silver indium ditelluride [R3m], (11$\bar{2}$0) face, t$_{film}$ = 8.8 Å by revPBE (remark: doubtful: it includes the strain energy of another functional's geometry) → γ$_{surf}$ -0.01 J m-2
TiNbO4 [Cmmm], (010) surface, 6.8 Å film by CHGNet 0.3.0 (machine-learned potential) → γ$_{surf}$ 0.31 J m-2
Al$_{5}$Cu$_{2}$Ni$_{2}$Pt [P3m1], (11$\bar{2}$0) face, t$_{film}$ = 7.9 Å by GGA-PBE (remark: doubtful: it includes the strain energy of another functional's geometry) → γ$_{surf}$ 1.53 J m-2
ScGaO$_{3}$ [C2/m], (1 0 0) face, t$_{film}$ = 19.0 Å by GGA-PBE → γ$_{surf}$ 0.51 J m-2
orthorhombic CaCl2 [Pnnm], (010) surface, 6.5 Å film by PET-OMat-S (machine-learned potential) → γ$_{surf}$ 0.23 J m-2
rutile vanadium(IV) oxide [P4$_{2}$/mnm], (1 0 0) face, t$_{film}$ = 4.5 Å by PET-OMat-S (machine-learned potential) → γ$_{surf}$ 1.01 J m-2
orthorhombic magnesium silicon nitride, (1 0 0) face, t$_{film}$ = 8.0 Å by DFT-LDA (remark: doubtful: it includes the strain energy of another functional's geometry) → γ$_{surf}$ 2.09 J m-2
ScGa3C3 [P-6m2], (11-20) surface, 3.4 Å film by r²SCAN → γ$_{surf}$ 0.56 J m-2
BeAu [P2$_{1}$3], (0 0 1) face, t$_{film}$ = 9.3 Å by SevenNet-l3i5 (machine-learned potential) → γ$_{surf}$ 0.83 J m-2
Ir$_{3}$Li [Imm2], (1 0 0) face, t$_{film}$ = 4.0 Å by GGA-PBEsol → γ$_{surf}$ 2.87 J m-2
barium disulfide [Cmmm], (1 0 0) face, t$_{film}$ = 4.3 Å by GGA-PBE → γ$_{surf}$ 0.52 J m-2
orthorhombic molybdenum nickel boride, (0 1 0) face, t$_{film}$ = 4.5 Å by DFT-LDA → γ$_{surf}$ 3.44 J m-2
monoclinic HfO2 [P21/c], (001) surface, 7.9 Å film by PW91 (remark: doubtful: it includes the strain energy of another functional's geometry) → γ$_{surf}$ 1.37 J m-2
In [I4/mmm], (100) surface, 10.1 Å film by rev-vdW-DF2 → γ$_{surf}$ 0.52 J m-2 [measured: In (I4/mmm): mean surface energy 0.674 J/m² (high temperature, near melting point)]
rock-salt ZnO [Fm-3m], (110) surface, 4.6 Å film by GGA-PBE → γ$_{surf}$ 1.53 J m-2
MnP-type ruthenium monophosphide, (1 0 0) face, t$_{film}$ = 11.0 Å by PET-MAD-S 1.6 (machine-learned potential) → γ$_{surf}$ 2.26 J m-2
ZrHfSe$_{4}$ [P2$_{1}$/m], (0 1 0) face, t$_{film}$ = 5.9 Å by r²SCAN → γ$_{surf}$ 0.93 J m-2
B2 AuMg [Pm$\bar{3}$m], (1 1 0) face, t$_{film}$ = 20.8 Å by GGA-PBE (remark: doubtful: it includes the strain energy of another functional's geometry) → γ$_{surf}$ 0.77 J m-2
GaIn$_{2}$As$_{2}$Sb [Imm2], (1 0 0) face, t$_{film}$ = 8.6 Å by DFT-LDA (remark: doubtful: it includes the strain energy of another functional's geometry) → γ$_{surf}$ 0.62 J m-2
LaSO [Cmce], (1 1 0) face, t$_{film}$ = 10.9 Å by SevenNet-0 (machine-learned potential) → γ$_{surf}$ 0.72 J m-2
PtHfGe$_{2}$ [Pmn2$_{1}$], (1 0 0) face, t$_{film}$ = 7.6 Å by DFT-LDA (remark: doubtful: it includes the strain energy of another functional's geometry) → γ$_{surf}$ 1.77 J m-2
IrCu [P-6m2], (11-20) surface, 4.0 Å film by GGA-PBE (remark: doubtful: it includes the strain energy of another functional's geometry) → γ$_{surf}$ 2.17 J m-2
tin antimonide [P4/mmm], (1 0 0) face, t$_{film}$ = 18.6 Å by DFT-LDA (remark: doubtful: it includes the strain energy of another functional's geometry) → γ$_{surf}$ 0.60 J m-2
ZrHfCN [R3m], (11$\bar{2}$0) face, t$_{film}$ = 8.2 Å by GGA-PBE → γ$_{surf}$ 3.01 J m-2